Computed values

Within r2SCAN+rVV10, S-substituted monoclinic HfO$_2$($\bar{1}$11) (6.9 O/nm² replaced, initially bare surface) (1.31 nm² cell) (remark: a rebuilt layer, which a real surface needn't reach) is found to have an average Bader charge on added S atoms coordinated to 3 Hf of -1.17 e and a mean bonded S-Hf interatomic distance, added S attached to 3 Hf of 2.594 Å. Within r2SCAN+rVV10, one Y atom on free-standing pristine monolayer h-BN (remark: this method missed its lab check) is found to have a binding energy at the most stable site, relative to the free atom (positive = bound) of 0.61 eV, an energy of the transition state for crossing the sheet, with the free atom as zero of 5.49 eV, an adsorption energy at the most stable site relative to bulk Y, negative if more stable than the bulk of 3.72 eV and an E$_{TS}$ for penetration vs. bulk Y of 9.82 eV. An O atom (bonded to 2 In and 1 Zn at 1.99 to 2.18 Å) in amorphous ternary oxide containing indium and zinc in a mole ratio of 1 to 2 (defect-free, quenched sample 1) was studied in LAK on r2SCAN geometries (remark: such values missed their lab check; a learned potential made the glass), where its ¹⁷O quadrupole coupling C_Q (eQV_zz/h) equals 3.55 MHz. Within DFT (r2SCAN), In-doped zinc-blende Al$_{0.83}$Sc$_{0.17}$N (8.33% of cations replaced) (stress-free, one quasi-random Al36Sc8In4N48 cell) (remark: the same calculation in HSE06 missed its lab check) is found to have a computed energy gap (counting any defect levels) of 3.5 eV. The B-Cl pair (interstitial B and Cl on Cu's site) in Cu in Fm-3m (108-site supercell, 3.39 Å apart, sharing no host neighbours, B beside 6 Cu) was studied in DFT (r2SCAN), where its relaxation volume difference ΔΩ$_{rel}$ (pair minus sum of isolated defects) equals 0.8 Å³, its greatest distance moved by a host atom equals 0.20 Å, its q$_{Bader}$(B) equals -0.28 e, its minimum B-Cu distance equals 1.94 Å, its q$_{Bader}$(Cl) equals -0.60 e and its minimum Cl-Cu distance equals 2.39 Å. BH$_3$* + Cl* → BH$_2$* + HCl* on Rh(111) predosed to 4.0 Cl per nm² (1.01 nm² cell) was studied in harmonic transition-state theory on rev-vdW-DF2 (remark: this method missed its lab check on clean surfaces' barriers; an adsorbed state may be short-lived; only an estimate, as no saddle converged), where its log10 of the reverse rate coefficient in s⁻¹ per surface site at 300 °C, for unit coverages of the reacting species equals 11.8. polar orthorhombic (Pca21) HfO$_2$ with Mg on 3.12% of the cation sites and compensating vacancies on 1.56% of the O sites ((111) film at +3% biaxial strain, one quasi-random Hf31MgO63 cell, uniform polarization reversal with oxygen crossing the cation planes, through Pbcm) was studied in r2SCAN+rVV10, where its average volume per cation in the transition-state structure equals 33.74 Å³ and its computed energy gap (at the transition state) equals 4.1 eV. Ti on W's site beside O on Se's site in free-standing monolayer 2H-WSe2 was studied in rev-vdW-DF2 (remark: a lower bound, as the guest's own compounds aren't counted; not checked against measurements), where its ΔE$_f$(D⁰) for W-rich growth, with hcp Ti and O$_2$ gas as the Ti and O reservoirs equals -3.61 eV and its ΔE$_f$(D⁰) for Se-rich growth, with hcp Ti and O$_2$ gas as the Ti and O reservoirs equals -4.35 eV. Within RPBE on r2SCAN geometries, Sb substituting for Ta in amorphous TaN (mean over sites) (remark: not checked against measurements; a learned potential made the glass; some hops don't start from their lowest state; some hops differ from the host atom's; only 2 sites gave a value; sites were chosen for an easy hop of the host's atom) is found to have an energy gained on bringing a Ta vacancy from far away to a neighbouring site of 0.87 eV and a vacancy-hop activation energy relative to Ta self-diffusion (migration barrier difference minus binding energy) of -1.97 eV. A Zn atom (bonded to 5 O; 3.64 Å from the defect) at an O vacancy holding two H (charge 0; as two H on metals; the missing O was bonded to 3 In and 1 Zn; nearest metals In at 2.1 Å, In at 2.3 Å, Zn at 2.3 Å, In at 2.4 Å and Zn at 2.9 Å) in InGaZnO$_4$ in the amorphous state was studied in LAK on r2SCAN geometries (remark: such values missed their lab check; a learned potential made the glass; includes a lasting rearrangement of the glass), where its C_Q (e²qQ/h) of ⁶⁷Zn equals 30.2 MHz. V_O near the SiO$_2$/Si$_3$N$_4$ interface (4.1 Å into the amorphous SiO2 from interface 2, at a site bonded to 2 Si) was studied in hybrid DFT (HSE06) (remark: one site in one model; not converged with the cell's size; this method missed its lab check; includes rebonding), where its ΔQ between the relaxed geometries of charge states +1 and -1 equals 8.0 amu^½ Å. Within r2SCAN+rVV10, a neutral Zn atom on Al's site in clean AlN (10$\bar{1}$0) (1.23 nm² cell) (remark: a carrier lies partly on the slab's underside) is found to have a bond-averaged d(Zn–host) for Zn in the surface atomic layer of 1.92 Å, a mean distance from Zn in the second atomic layer to its bonded host neighbours of 1.98 Å, an average Zn–host bond length for Zn in the third atomic layer of 2.03 Å, a mean length of the Zn atom's bonds to the host (in the fourth atomic layer) of 2.02 Å and a mean Zn-host bond distance (Zn in the 6th atomic layer) of 2.00 Å.